Simulation summary

| formula | space group | system | method | remark | result |
|---|---|---|---|---|---|
| rutile magnesium fluoride | P4_2/mnm | Nb substitutional on Mg | r²SCAN with HSE06 band edges | an unsure finite-size correction | zero-phonon line for electron capture in charge state +2 5.34 eV; relaxation energy for electron capture in charge state +2 1.71 eV; average phonon energy for electron capture in charge state +2 70 meV; lower limit of the Huang-Rhys parameter for electron capture at q = +2 24.4; classical electron capture barrier ΔEb (initial charge +2) 1.92 eV; photoluminescence linewidth at room temperature for recombination of a conduction-band electron with the defect in charge state +2 0.87 eV |
| substitutional Cl at the O site in low-density amorphous InGaZnO4 (ρ = 4.75 g/cm³) | - | at an O site originally bonded to Zn at 1.95 Å, Zn at 2.00 Å, Zn at 2.05 Å, In at 2.06 Å | DD-PBE0 | a learned potential made the glass; not checked against measurements; one site in one model; one of its charges may have a lower form; includes a lasting rearrangement of the glass | (+/-) defect level below the bottom of the conduction band 0.32 eV |
| interstitial Cl inside the layer in free-standing monolayer ZrNCl (β) | - | - | r²SCAN+rVV10 | the same atoms are lower as another defect; its charges may be different centres; such values missed their lab check | (0/-) defect level above the top of the valence band 2.01 eV; (0/-) defect level below the bottom of the conduction band 0.18 eV; (0/-1) charge transition level relative to the vacuum level -4.93 eV |
| Cl substituting for Ni at the coincidence interface of Pnma NiSi(010) with two sheets of graphene | - | substituting on the most open Ni site, one solute atom per 1.13 nm², matched at 4:21 surface cells, rotated by 12.6°, graphene strained by 2.4% and 1% | r²SCAN+rVV10 | not checked against measurements; an idealized interface, with no sites tried inside the graphene; the solute relaxes over 1 Å off that site | E_seg vs. substitutional solute in bulk NiSi (E_seg < 0: segregation favored) -5.73 eV |
| amorphous solid Ru36Al54C10 | - | melt-quenched, atoms at rest | r²SCAN + Kubo-Greenwood on PBEsol geometries | this method missed its lab check on glasses; the true value may be far higher, owing to localization; some light atoms bonded to each other; not fully relaxed; a learned potential made the glass | residual resistivity 405 μΩ cm |
| Ga vacancy with added 3 H near the interface of Si3N4 on the polar faces of Al0.25Ga0.75N | - | 3.2 Å into the Al0.25Ga0.75N from interface 1, the metal face, (0001), of Al0.25Ga0.75N against Si3N4 | r²SCAN | one site in one model; not checked against measurements | binding energy (positive if bound) relative to 3 separate atoms of interstitial H 5.8 Å into the Al0.25Ga0.75N (Fermi level at mid-gap of Al0.25Ga0.75N) 7.46 eV; binding energy (positive if bound) relative to 3 separate atoms of interstitial H 5.8 Å into the Al0.25Ga0.75N (Fermi level at the CBM of Al0.25Ga0.75N) 6.36 eV |
| diamond cubic silicon | - | substitutional Au neighboring substitutional Sb, charge -1, spin 1/2, about Cs symmetry, nucleus: Sb with 3 Si at 2.53 Å and 1 Au at 2.64 Å, part of the defect, 2.64 Å from the atom with the most spin | r²SCAN on HSE06 geometries | the isotropic part lacks core polarization; in a test radical the isotropic part was over 25% off the all-electron value | A_iso(¹²¹Sb) -74.0 MHz; anisotropic HFCC A_dip(¹²¹Sb) (with A∥ = A_iso + 2A_dip) -2.11 MHz |
| excess Co atom dissolved in OSG (SiCOH) with 1 methyl : 3 Si | - | mean over cells' lowest sites | r²SCAN+rVV10 on r²SCAN geometries | not checked against measurements; the glass is a bond-switching model | (2+/+) defect level above the top of the valence band 1.51 eV; (+/0) defect level above the top of the valence band 3.96 eV; (0/-) defect level above the top of the valence band 4.81 eV |
| α-cristobalite SiO2(101) with a single-silanol density of 4.9 nm⁻² | - | band of the bend of OH bonded to Si (the higher in wavenumber of 2 such; one mode per cell) at the reacting site after the step O-Hf(C5H5)(OH)2* + H2O → O-Hf(OH)3* + CpH (earlier: HfCp(NMe2)3 binds at O-H and loses NMe2 as HNMe2, then H2O replaces the grafted group's NMe2 with OH, releasing HNMe2 (twice)), 1.6 nm² cell | PBEsol | not checked against measurements; the product may have lower forms | IR intensity per cell with the field normal to the surface 13 km/mol |
| uncovered (111) face of iridium | - | C atom (in C8H24N4Ta; bonded to 3 H and N; one of 8 alike) of the adsorbed product of the step Ta(NMe2)5 → Ta(NMe2)4* + NMe2*, coverage 0.98 per nm² | PBEsol ΔSCF on r²SCAN+rVV10 geometries | not checked against measurements; the product may have lower forms | C 1s XPS chemical shift vs. C bonded to 3 H and N in gas-phase Ta[N(CH3)2]5 (adsorbate-free surface work function added) -0.14 eV |
| HfZrO4 | Pc | La on Hf's site next to Ti on Hf's site, polar orthorhombic phase, Hf and Zr in alternate (001) planes, charge 0, spin 1/2, about C1 symmetry, nucleus: Zr with 7 O at 2.03 to 2.29 Å, 2.26 Å from the atom with the most spin | DD-PBE0 on HSE06 geometries | a lower, rearranged state exists | spin density integrated over the atom's Voronoi cell -0.005 electrons |
| rutile GeO2 | P42/mnm | vanadium (V, which isn't a vacancy) on Ge's site, in its lowest form at each charge | r²SCAN | not checked against measurements | (0/-) defect level above the top of the valence band 2.19 eV; pressure coefficient of ε(0/-1) − EV 18 meV/GPa; pressure coefficient of EC − ε(0/-1) 33 meV/GPa |
| BHN(C(CH3)(NCH3))(CH3)* → BN(C(CH3)(NCH3))(CH3)* + H* on the Ru(10-11) surface | - | - | RPBE//rev-vdW-DF2 | not checked against measurements | surface reaction energy ΔE, each adsorbate in its own cell -0.98 eV |
| oxygen at an interstitial site near the junction of orthorhombic-phase Hf0.5Zr0.5O2(100) and amorphous Al2O3 | - | 0.6 Å into the orthorhombic Hf0.5Zr0.5O2 from interface 1, bonded to 1 Al + 1 Hf + 1 O + 1 Zr at charge +2, bonded to 1 Al + 1 Hf + 1 Zr at charge -2 | HSE06 | one site in one model; the defect moves or rebonds away from this site; this method missed its lab check | thermodynamic transition level (+2/0) with respect to the valence band maximum of orthorhombic Hf0.5Zr0.5O2 1.26 eV; (+2/0) transition level below the conduction band minimum of orthorhombic Hf0.5Zr0.5O2 4.31 eV; Et − Ev (+2/0), a-Al2O3 0.94 eV; trap level (+2/0) below EC of a-Al2O3 4.50 eV; thermodynamic transition level (0/-2) with respect to the valence band maximum of orthorhombic Hf0.5Zr0.5O2 2.47 eV; (0/-2) transition level below the conduction band minimum of orthorhombic Hf0.5Zr0.5O2 3.10 eV |
| 4H-SiC | P63mc | Al on Si's site next to Cl on C's site, 4H polytype, charge -1, spin 1/2, on the hexagonal site of C and the quasi-cubic site of Si, about C1 symmetry, nucleus: Al with 3 C at 1.92 to 1.93 Å and 1 Cl at 2.25 Å, part of the defect, 3.8 Å from the atom with the most spin | DD-PBE0 on HSE06 geometries | the isotropic part lacks core polarization | ²⁷Al isotropic hyperfine coupling constant 0.19 MHz; ²⁷Al dipolar hyperfine coupling b (A∥ = a_iso + 2b) 0.15 MHz |
| cubic indium phosphide | F-43m | O substitutional on P neighboring a Si substitutional on In, charge +1, spin 1/2, about Cs symmetry, nucleus: In with 4 P at 2.55 to 2.59 Å, 4.19 Å from the atom with the most spin, mean of 2 alike | DD-PBE0 on HSE06 geometries | this charge is never the stable one; the isotropic part lacks core polarization | isotropic hyperfine coupling constant a_iso for ¹¹⁵In 64.0 MHz; anisotropic ¹¹⁵In hyperfine interaction constant b (A∥ = a + 2b) 2.69 MHz |